single hafnium atom substituted into the iridium lattice 3.8 Å beneath the (100) face; rev-vdW-DF2 (remark: this method missed its lab check on pure metals; the real surface reconstructs, unlike this one); substitution energy E<sub>sub</sub> (Hf on the Ir site, elemental solid reference states) -2.24 eV
the reaction CoH(PF3)2* → Co(PF3)2* + H* on Si-terminated CoSi2(111); harmonic transition-state theory on optB88-vdW//rev-vdW-DF2 (remark: the same calculation in rev-vdW-DF2 missed its lab check on barriers); lg(k<sub>fwd</sub>/s⁻¹) at 200 °C 12.1; lg(k<sub>fwd</sub>/s⁻¹) at 300 °C 12.3; lg(k<sub>fwd</sub>/s⁻¹) at 400 °C 12.4; log10 of the reverse rate coefficient in s⁻¹ per surface site at 300 °C, for unit coverages of the reacting species 9.8
amorphous 1:1:4 indium-gallium-zinc oxide, O atom (bonded to 2 Ga and 1 Zn; 2.66 Å from the defect) at an O vacancy holding one H (charge -1; as H on metal; the missing O was bonded to 1 In, 1 Ga and 1 Zn; nearest metals Ga at 2.0 Å, In at 2.1 Å, Zn at 2.4 Å, In at 3.2 Å and Zn at 3.5 Å); LAK on r2SCAN geometries (remark: such values missed their lab check; a learned potential made the glass; it may ionize in a larger cell; metals trap two of the electrons, and in HSE06 such forms are almost never as stable as charge +1); electric quadrupole coupling constant C_Q of the O-17 nucleus -3.66 MHz
an adatom of Sb on free-standing monolayer 1T-SnSe2; dielectric-dependent range-separated hybrid r2SCAN (remark: a further charge may be stable); preferred charge state when the Fermi level lies at the middle of the band gap 1 e; most positive stable charge state 2 e; q<sub>min</sub> (stable charge states) 0.00 e
amorphous Si<sub>3</sub>N<sub>4</sub> with 4.3 NH<sub>2</sub> and 4.3 NH per 100 Å² of surface, reaction N-H* + Ru(cymene)(chd) → N-Ru(cymene)(chd·H)* (Ru(cymene)(chd) = (1,3-cyclohexadiene)(p-cymene)ruthenium) at a full inhibitor layer of acetylacetone (enol) (bound by Hacac + NH2* → C5H7O2* + NH3; 3.4 per nm²), supercell area 1.16 nm², p<sub>gas</sub> = 10 Pa; transition-state theory on rev-vdW-DF2//r2SCAN+rVV10 (remark: not checked against measurements; from a constrained structure, not a true saddle; its edge-sharing tetrahedra may be unusually reactive; one patch of a glass that a learned potential made; the final products' energy is unknown; the slab has a lower form; with estimated vibrations); base-10 logarithm of the per-site net rate in s⁻¹ at 150 °C, assuming no competing reactions -64.8; base-10 logarithm of the per-site net rate in s⁻¹ at 250 °C, assuming no competing reactions -52.6; base-10 logarithm of the per-site net rate in s⁻¹ at 350 °C, assuming no competing reactions -44.3
gas-phase reaction Cu(Me-amd) → CuH + CH3NC(CH3)NCH2, Me-amd: N,N'-dimethylacetamidinate; transition-state theory on CCSD(T)//PBE0-D3(BJ) with Lindemann falloff (remark: the same calculation in ωB97M-V missed its lab check on main-group rates; the saddle lies below the separated products); log10 of the upper-bound first-order rate constant (s⁻¹) at 300 °C under 100 Pa of N<sub>2</sub> 1.9
TiO<sub>2</sub> (rutile phase, 8-f.u. supercell, 1 Ti replaced with Ge), monoclinic Cm structure, constrained to the IrO<sub>2</sub> lattice in the (110) film plane; r2SCAN+rVV10 (remark: not checked against measurements; for one orientation of the dopants); CN_eff(Ge) 5.9; greatest distance of any Ge atom from its ideal site 0.07 Å; greatest distance of any O atom from its ideal site 0.10 Å
a single Cu adatom on monolayer MoTe2, unreacted with the surface; DFT (PBEsol) (remark: the same calculation in r2SCAN+rVV10 missed its lab check); −E<sub>ads</sub>, relative to the free atom (positive for stable adsorption) 1.75 eV
C54 TiSi2 (space group Fddd), Mn migration by the vacancy mechanism, path: the lowest for long-range travel along one line, on Ti's site, paired with a vacancy of Ti; DFT (PBEsol) (remark: a rival form or path lies close; not checked against measurements); migration barrier at a hydrostatic volumetric strain of -1.5% 4.228 eV; migration barrier at a hydrostatic volumetric strain of +1.5% 3.982 eV; hopping barrier for (001) biaxial strain of -2% 4.321 eV; hopping barrier for (001) biaxial strain of +2% 3.800 eV; hopping barrier at ε = -1% under uniaxial stress σ ∥ [100] 4.163 eV; hopping barrier at ε = +1% under uniaxial stress σ ∥ [100] 4.038 eV
m-phase HfO<sub>2</sub>(010) film between TiN(001) contacts with 3.7 added oxygen atoms per square nanometer, Hf atom (bonded to 5 O at 1.94 to 2.27 Å and 1 F at 2.20 Å; bonded to the added F; 3.0 Å into the monoclinic HfO2(010) from the electrode's outer plane) at F on O's site (2.0 Å into the monoclinic HfO2(010) from the electrode's outer plane) in a stack; PBEsol ΔSCF on r2SCAN geometries (remark: atoms' shifts narrowly missed their lab check; one small model of the interface; a final state screened by an electron from the metal, up to 1 eV under the poorly screened one; the frozen core made Hf's shifts 21% too large in test molecules); E<sub>B</sub>(Hf 4f, with defect) − E<sub>B</sub>(Hf 4f, same atom without defect) 0.17 eV; Hf 4f chemical shift due to initial-state effects, relative to the same atom in the defect-free system 0.22 eV; final-state relaxation contribution to the Hf 4f BE shift vs. the same atom with no defect -0.05 eV
gaseous Zr(iPr)(OMe)3; PBE0-D3(BJ); dipole moment of the molecule, μ 1.81 D; E<sub>HOMO</sub> -6.06 eV; calculated HOMO–LUMO gap 5.72 eV; zero-point vibrational correction 565.8 kJ/mol; standard molar entropy at 298 K 571 J/(mol K); harmonic ν̃ of the most intense IR band 1208 cm⁻¹
loss of one Br atom from adsorbed SiBr<sub>3</sub>N(CH<sub>3</sub>)<sub>2</sub> to the surface, forming SiBr<sub>2</sub>N(CH<sub>3</sub>)<sub>2</sub>* and Br*, on Si-terminated MoSi<sub>2</sub>(112) in the tetragonal phase; optB88-vdW//rev-vdW-DF2 (remark: not checked against measurements); reaction energy for separately adsorbed reactants and products -1.48 eV